Simulation summary

## tetragonal ordered InP0.2As0.8 (#119), (100) surface, film 6.4 angstroms in thickness
DFT-r2SCAN results
ionization energy: 5.16 eV

## monoclinic AlB5N3P3 (#8), neutral N-on-P antisite defect (site 2 of 3), periodic cell with 36 atoms
GFN1-xTB (tight binding) results
calculated widest DOS gap near the Fermi level EF: 0.777 eV
calculated energy gap between occupied and unoccupied states: 0.777 eV